crystal & symmetry & system & method & remark & result \\
\hline
NbSSe & R3m & - & r²SCAN+rVV10 & - & average DOS within approximately ±0.2 eV of the Fermi level 0.896 states/eV per atom; mean carrier speed at the Fermi energy 2.239 10⁵ m/s \\
VNbS4 & Cmmm & (100) surface, 8.2 Å film & GGA-PBEsol & - & average DOS within approximately ±0.2 eV of the Fermi level 0.892 states/eV per atom \\
VO₂(R) & - & (100) surface, 9.1 Å thick film & GGA-PBE & doubtful & average DOS within approximately ±0.2 eV of the Fermi level 0.666 states/eV per atom \\
Bi₂SbGaTe₆ & Cm & - & rev-vdW-DF2 & doubtful & average DOS within approximately ±0.2 eV of the Fermi level 0.170 states/eV per atom \\
HfTiN₂(110) surface & P4/mmm & 4.4 Å thick film & GGA-PBE & doubtful: the k-mesh, or the interpolation on it, may be too coarse & average DOS within approximately ±0.2 eV of the Fermi level 0.538 states/eV per atom \\
HfTiSi₂(100) surface & Pmn2₁ & 7.4 Å thick film & optB88-vdW & - & average DOS within approximately ±0.2 eV of the Fermi level 0.623 states/eV per atom \\
Au3Mg2 & P-3m1 & (0001) surface, 5.6 Å film & GGA-PBEsol & doubtful & average DOS within approximately ±0.2 eV of the Fermi level 0.348 states/eV per atom \\
HfSe₂ & P6₃/mmc & - & PBE+D3(BJ) & doubtful & average DOS within approximately ±0.2 eV of the Fermi level 0.158 states/eV per atom \\
LaRhSi₃(100) surface & I4mm & 4.2 Å thick film & r²SCAN & doubtful & average DOS within approximately ±0.2 eV of the Fermi level 0.622 states/eV per atom \\
Ti & P6/mmm & (11-20) surface, 9.0 Å film & GGA-PBEsol & - & average DOS within approximately ±0.2 eV of the Fermi level 1.505 states/eV per atom \\
AgAuPdSn(100) surface & Pmn2₁ & 7.0 Å thick film & GGA-PBEsol & - & average DOS within approximately ±0.2 eV of the Fermi level 0.475 states/eV per atom \\
PtNiGe₂(010) surface & Pmc2₁ & 6.1 Å thick film & GGA-PBEsol & - & average DOS within approximately ±0.2 eV of the Fermi level 0.631 states/eV per atom \\
1T-PtTe₂(101̄0) surface & - & 14.0 Å thick film & GGA-PBE & - & average DOS within approximately ±0.2 eV of the Fermi level 0.396 states/eV per atom \\
HfZrTiSe₆ & R3 & 2D sheet, number of layers: 1 & LDA & - & average DOS within approximately ±0.2 eV of the Fermi level 0.148 states/eV per atom \\
Zr2CO & P4/mmm & (110) surface, 6.9 Å film & r²SCAN & - & average DOS within approximately ±0.2 eV of the Fermi level 0.364 states/eV per atom \\
B2 SiRu & - & - & GGA-PBE & doubtful & average DOS within approximately ±0.2 eV of the Fermi level 0.130 states/eV per atom \\